[PBE] NaOH [#57]: ΔE (vs. Cmcm phase) = 7.52 meV/atom
[MACE-MPA-0+D3(BJ) (machine-learned potential)] cubic SrHfO3 [Pm-3m]: ΔE (vs. Cmcm phase) = 35.20 meV/atom
[rVV10] rock-salt SnSe: ΔE (vs. Cmcm phase) = -16.85 meV/atom
[PET-OMAD-S (machine-learned potential)] indium iodide (InI) [#194]: ΔE (vs. Cmcm phase) = 124.6 meV/atom
[MACE-MPA-0 (machine-learned potential)] hafnium silicide (HfSi2) [#139]: ΔE (vs. Cmcm phase) = 263.9 meV/atom
[PET-MAD-S 1.6 (machine-learned potential)] NaCl-type SnS: ΔE (vs. Cmcm phase) = 58.57 meV/atom
[PW91] rock-salt SnTe (remark: doubtful: it includes the strain energy of another functional's geometry): ΔE (vs. Cmcm phase) = -43.29 meV/atom
[LDA] rock-salt PbSe [Fm-3m], started as R3m: ΔE (vs. Cmcm phase) = -52.77 meV/atom